1. post-reaction complex of the abstraction WCl5 + SiH3 → WCl4 + SiH3Cl in the gas phase, triplet: ωB97X-D3(BJ) entropy at 298 K and 1 bar relative to the separated reactants -132.5 J/(mol K), total Hirshfeld charge on the first reactant's atoms -0.18 e, net spin population on the first reactant's atoms 1.99
2. sulfur at the Σ3 (112)[1-10] symmetric tilt grain boundary in fcc copper, one solute atom per 0.63 nm²: DFT (r2SCAN) (remark: only its sign was checked against measurements) Rice-Wang change in the work of separation per solute atom (negative if embrittling) (solute left where the cleavage finds it) -1.72 eV, change in the work of separation per area (solute left where the cleavage finds it) -0.44 J/m²
3. an isolated pair of neutral Mn and Kr atoms, lowest electronic state found, head-on collision, by centre-of-mass energy: scalar-relativistic CCSD(T) (remark: not checked against measurements) distance of closest approach (at 1000 eV) 0.569 Å, distance of closest approach (at 3000 eV) 0.3933 Å
4. bare MgO(100), Al atom (bonded to 3 C, and to O of the surface) of intact adsorbed AlMe3, coverage 0.71 per nm²: HSE06 ΔSCF on r²SCAN+rVV10 geometries (remark: not checked against measurements) core-level Al 2p3/2 binding-energy shift (relative to Al bonded to 3 C in gaseous AlMe3) -2.55 eV
5. wurtzite AlN with Er on 16.7% of the cation sites, stress-free, one quasi-random Al40Er8N48 cell, lowest unconstrained path found for polarization reversal in 48 formula units: HSE06 on r²SCAN+rVV10 geometries (remark: not checked against measurements) switching barrier 61.3 meV per formula unit
6. wurtzite AlN [P6_3mc, #186], complex of H at an interstitial site and the N self-interstitial, charge -1, spin 1/2, about Cs symmetry, nucleus: Al with 5 N at 1.92 to 1.99 Å, 1.94 Å from the atom with the most spin, mean of 2 alike: hybrid DFT (HSE06) (remark: this charge is never the stable one; the isotropic part lacks core polarization) principal ²⁷Al hyperfine value (smallest in size) -21.8 MHz, principal ²⁷Al hyperfine value (middle in size) -28.0 MHz, principal ²⁷Al hyperfine value (largest in size) -29.7 MHz
7. amorphous HfO2 with 6.7 OH per nm², reaction O-[C3H9Si]* + HfCp(NMe2)3 → O-Hf(C5H5)(NMe2)2* + [C3H9Si]NMe2 (HfCp(NMe2)3 = (cyclopentadienyl)tris(dimethylamido)hafnium) at a full inhibitor layer of (dimethylamino)trimethylsilane (bound by SiMe3(NMe2) + H* → SiC3H9* + C2H7N; 2.5 per nm²), 1.19 nm² cell: ωB97M-V//r²SCAN+rVV10 (remark: not checked against measurements; one patch of a glass that a learned potential made; other bonds change too; the separated products may be too high) reaction energy (from the separated reactants to the separated products) -0.19 eV
8. an isolated pair of neutral F and Ir atoms, lowest electronic state found, the interaction energy over the bare nuclei's repulsion: scalar-relativistic r²SCAN (remark: not checked against measurements; lacks spin-orbit coupling, which matters here) screening function (1.4 Å apart) 0.000261, screening function (1.5 Å apart) -0.000210, screening function (1.6 Å apart) -0.000492
9. gas-phase reaction AlH2(tBu) → AlH + isobutane: transition-state theory on PBE0-D3(BJ) (remark: not checked against measurements) log10 of the high-pressure rate constant in s⁻¹ (200 °C) -11.1, log10 of the high-pressure rate constant in s⁻¹ (300 °C) -6.9, log10 of the high-pressure rate constant in s⁻¹ (400 °C) -3.9
10. elementary step RuH(PF3)3* + * → Ru(PF3)3* + H* on Ru(0001): rev-vdW-DF2 (remark: this method missed its lab check) activation barrier from the adsorbed reactant 0.12 eV
11. clean (100) surface of TiN, reaction [C2H3O2]* + Mo(PhEt)2 → [C2H3O2]Mo(PhEt)* + PhEt (Mo(PhEt)2 = bis(ethylbenzene)molybdenum) at a full inhibitor layer of acetic acid (bound by AcOH → C2H3O2* + ½ H2; 5.6 per nm²), 1.78 nm² cell, gas at 10 Pa: transition-state theory on rev-vdW-DF2//r²SCAN+rVV10 (remark: not checked against measurements; a spectator ligand has slipped on or left its metal; an unconfirmed saddle; with estimated vibrations) Arrhenius activation energy of the reaction from the adsorbed state (250 °C) 3.60 eV, log10 of the rate constant of the reaction from the adsorbed state in s⁻¹ (250 °C) -21.9, log10 of the reverse rate constant in s⁻¹ (250 °C) -1.9, log10 of the reaction probability per collision (250 °C) -37.5
12. aniline adsorbed on dried amorphous SiO2, with strained, exposed Si and 1.4 free OH per nm², coverage 0.69 per nm², intact: CCSD(T)-corrected RPA+rSE//r²SCAN+rVV10 (remark: this method missed its lab check; one small patch, and a learned potential made the glass; the surface is metastable, as it has a lower form) adsorption energy (negative if bound) -1.80 eV
13. (100)-oriented cubic Si surface [Fd-3m, #227], 19.0 Å slab, relaxed in the 1×1 cell, cut between atomic planes 1.36 Å apart: DFT (r2SCAN) work function 5.19 eV; vs lab value: Si (diamond, Fd-3m): work function 5 eV (single crystal, (100) face, clean 2x1 reconstructed surface, mean value, shifts about 0.15 eV with strong doping)
14. Ta(CH3)2Cl on Si-terminated TaSi2(10-12): RPBE//rev-vdW-DF2 (remark: the same calculation in rev-vdW-DF2 missed its lab check; the surface itself rearranges) formation energy (against Ta(s), CH4(g), HCl(g) and H2(g)) 0.50 eV
15. gaseous Ru(MeCp)(dmpd), name: (2,4-dimethylpentadienyl)(methylcyclopentadienyl)ruthenium: ωB97M-V without VV10//ωB97X-D3(BJ) dipole moment 1.22 D
16. gaseous InBr2I⁻, doublet, anion of: dibromoiodoindium: ωB97X-D3(BJ) harmonic wavenumber (mode 1 of 6 in ascending order) 48 cm-1, harmonic wavenumber (mode 2 of 6 in ascending order) 51 cm-1, harmonic wavenumber (mode 3 of 6 in ascending order) 69 cm-1, harmonic wavenumber (mode 4 of 6 in ascending order) 173 cm-1, harmonic wavenumber (mode 5 of 6 in ascending order) 209 cm-1, harmonic wavenumber (mode 6 of 6 in ascending order) 217 cm-1
17. am-InGaZnO4 with a surface OH concentration of 6.9 per nm², N atom (bonded to 2 C and Si, and to Zn of the surface) of intact adsorbed SiMe2(NMe2)2, coverage 0.86 per nm²: HSE06 ΔSCF on r²SCAN+rVV10 geometries (remark: its lab check passed, but had no case like this; one small patch, and a learned potential made the glass; the surface is metastable, as it has a lower form; a bond of the surface opens) core-level N 1s binding energy (from the vacuum level of the adsorbate-free surface, calibrated to one measured line) 404.10 eV
18. gaseous AlH3(OMe2)⁺, doublet, cation of: (dimethyl ether)trihydridoaluminium: ωB97X-D3(BJ) highest Hirshfeld spin population on one lone H on the central Al 0.34, Hirshfeld spin population on the dimethyl ether ligand 0.02
19. wurtzite CoO(0001) with 5.7 bridging OH per nm² (a model of cobalt's native oxide), reaction MoCl5 → MoCl4* + Cl* at a full inhibitor layer of acetylacetone (enol) (bound by Hacac + OH* → C5H7O2* + H2O; 2.8 per nm²), 1.40 nm² cell, gas at 10 Pa: transition-state theory on optB88-vdW//r²SCAN+rVV10 (remark: not checked against measurements; a higher saddle may lie on the way; from a constrained structure, not a true saddle; its electronic state is in doubt; this method nearly closes the oxide's gap; with estimated vibrations) Arrhenius activation energy of the reaction from the adsorbed state (400 °C) 1.09 eV, log10 of the rate constant of the reaction from the adsorbed state in s⁻¹ (400 °C) 5.1, log10 of the forward rate per site in s⁻¹, ignoring the reverse reaction (400 °C) 4.0
20. wurtzite GaN with Sr on 12.5% of the cation sites and Zr on 12.5% of the cation sites, stress-free, one quasi-random Ga36Sr6Zr6N48 cell: hybrid DFT (HSE06) (remark: not checked against measurements) static permittivity perpendicular to c (at fixed strain) 11.44, static permittivity along c (at fixed strain) 13.14
21. gaseous Sc(NH2)3, name: triamidoscandium: r²SCAN-D4//ωB97X-D3(BJ) (remark: not checked against measurements; the ion is at best metastable) adiabatic electron affinity 0.15 eV, anion vertical detachment energy 0.42 eV
22. a-In–Ga–Zn–O with cation ratio In:Ga:Zn = 2:1:1, Ga atom (bonded to 4 O at 1.81 to 1.87 Å), defect-free, quenched sample 6: DFT (r2SCAN) (remark: such values missed their lab check; a learned potential made the glass; the sign means little, as η is near 1) quadrupole coupling C_Q of ⁷¹Ga -12.4 MHz, field-gradient asymmetry η 0.97
23. antipolar orthorhombic (Pbca) Hf0.5Zr0.5O2 with Ge on 6.25% of the cation sites, clamped to the polar phase's (001) plane at 0% biaxial strain, in its own lowest orientation, one quasi-random Hf15Zr15Ge2O64 cell: DFT (LDA) (remark: not checked against measurements) shortest edge of the pseudocubic cell 4.948 Å, middle edge of the pseudocubic cell 4.977 Å, longest edge of the pseudocubic cell 5.214 Å
24. m-ZrO2(-111) hydroxylated with 4.5 bridging OH nm⁻², reaction O-H* + Hf(NMe2)4 → O-Hf(NMe2)3* + HNMe2 (Hf(NMe2)4 = tetrakis(dimethylamido)hafnium) at a full inhibitor layer of bis(dimethylamino)dimethylsilane (bound by SiMe2(NMe2)2 + H* → SiC4H12N* + C2H7N; 2.3 per nm²), 1.33 nm² cell: ωB97M-V//r²SCAN+rVV10 (remark: not checked against measurements; from a constrained structure, not a true saddle; the reference layer relaxed to a lower form) transition-state energy (relative to the separated reactants) 4.47 eV, activation barrier (from the adsorbed state) 5.14 eV, shift of the transition-state energy by the inhibitor (inhibited less uninhibited surface, each at its best site) 7.11 eV
25. an isolated pair of neutral Si and In atoms, lowest electronic state found, relative to the separate atoms: scalar-relativistic r²SCAN (remark: not checked against measurements) interaction energy (0.25 Å apart) 7420.5 eV, interaction energy (0.3 Å apart) 4933.1 eV, interaction energy (0.35 Å apart) 3434.4 eV, interaction energy (0.4 Å apart) 2419.0 eV, interaction energy (0.45 Å apart) 1739.1 eV, interaction energy (0.5 Å apart) 1281.8 eV
26. wurtzite AlN containing 16.7 at.% indium relative to total cations, (0001) film at -3% biaxial strain, one quasi-random Al40In8N48 cell, uniform polarization reversal through the layered hexagonal structure: r²SCAN+rVV10 (remark: not checked against measurements) switching barrier 723.4 meV per formula unit, energy of the reversed state relative to the start, with the dopants left in place 0.5 meV per formula unit, spontaneous polarization (half the charge switched along c) 144.9 μC/cm²
27. corundum-type Ga2O3, Cl on the O site: r²SCAN with HSE06 band edges + a hydrogenic model with r²SCAN's band mass (remark: the host's gap may be too narrow; this method missed its lab check) transition level above valence band (+1/0) 4.62 eV, transition level below conduction band (+1/0) 0.02 eV
28. polar orthorhombic (Pca21) Hf0.5Zr0.5O2, (001) film at -3% biaxial strain, one quasi-random Hf16Zr16O64 cell, single domain, axis 1 the long one and 3 along the polarization as counted from fluorite: r²SCAN+rVV10 (remark: not checked against measurements; functionals disagree widely) piezoelectric constant e33 -0.55 C/m²
29. 5-layer stack of BN in Ab Ba Ac Ba Ab stacking, sites lettered from the bottom, anions in capitals: r²SCAN+rVV10 (remark: not checked against measurements) mean electrostatic potential at layer 5's atoms minus layer 4's (from the bottom) -27.0 mV, electron transfer upward from layer 4 to layer 5 0.15 ×10¹² cm⁻²
30. zinc-blende GaP, W on the Ga site, charge -1, no free-carrier scattering, 1e20 defects/cm³: r²SCAN + T-matrix and Boltzmann transport (remark: this method missed its lab check on dopants that give free carriers) lattice thermal conductivity at 300 K (with only the defect's mass change) 36.9 W/(m K)
31. FeSi-type RuSi, H on the Si site: DFT (r2SCAN) unpaired electrons (charge -2) 1, unpaired electrons (charge -3) 0.0, local moment on the H atom (charge -2, in its PAW sphere) 0.00 μB
32. the gas-phase reaction TaOF3 → TaOF2 + F: a collision-limit estimate on ωB97M-V//PBE0-D3(BJ) (remark: not checked against measurements) log10 of an upper bound on the high-pressure rate constant in s⁻¹ (200 °C) -51.0, log10 of an upper bound on the high-pressure rate constant in s⁻¹ (300 °C) -39.0, log10 of an upper bound on the high-pressure rate constant in s⁻¹ (400 °C) -30.6